At the optB88-vdW level, Hf substituting for Ta in TaIrCoAl (P4mm) (1 in 8) (remark: doubtful: it includes the strain energy of another functional's geometry) shows a substitution energy of -0.32 eV.